First-principles data

1. Sn2SrTe3 in No. 26: hybrid DFT (HSE06) volume 34.1 Å³ per atom
2. TaTl3S3Se in No. 160, substitutional mercury impurity at the thallium site, 1-in-12 replacement: r2SCAN+rVV10 net spin moment of the cell 1 μB, largest spin moment on one atom 0.303 μB
3. IrCrVSi in No. 216: DFT (r2SCAN) formation energy -0.48 eV per atom
4. ordered Cd0.8Hg0.2Se0.2Te0.8 in No. 8, substitutional vanadium impurity at the cadmium site (site 4 of 4), 1-in-12 replacement: DFT-LDA (remark: doubtful: the moment doesn't fit the electron count, so bands are partly filled on this k-mesh) theoretical gap between filled and empty levels 0.000 eV
5. ZnAgPd2 in No. 225, substitutional platinum impurity at the palladium site, 1-in-16 replacement: DFT (r2SCAN) substitution energy 0.14 eV
6. Ru4FeAl3 in P4/mmm, Mn substituting for Fe, 1 in 4: DFT (r2SCAN) density of states within about 0.4 eV of the Fermi level 0.576 states/eV per atom, spin polarisation near the Fermi level 2.59 %, net spin moment of the cell 0.433 μB, largest spin moment on one atom 2.912 μB
7. (100) AlPt2MgBa surface in No. 119, thickness t = 6.4 Å: DFT (r2SCAN) surface energy 1.00 J/m²
8. RhFeSe2 in No. 115, substitutional tellurium impurity at the selenium site, 25% Te doping: DFT-LDA density of states within about 0.4 eV of the Fermi level 0.702 states/eV per atom
9. (100) SnNi5 surface in No. 65, thickness t = 5.5 Å: hybrid DFT (HSE06) (remark: doubtful: it includes the strain energy of another functional's geometry) surface energy 1.35 J/m²
10. Cr2Ti in No. 227, substitutional vanadium impurity at the titanium site, 1-in-8 replacement: DFT (r2SCAN) lattice constant a 6.803 Å, mean distance from the doped site to its 16 nearest neighbours 2.841 Å, change in volume per atom -0.877 %
11. (110) Au2MnMg surface in No. 123, thickness t = 6.8 Å: BLYP (remark: doubtful: it includes the strain energy of another functional's geometry) surface energy 0.76 J/m²
12. (110) Ga2CuAu4 surface in No. 55, thickness t = 10.9 Å: BEEF-vdW work function 4.96 eV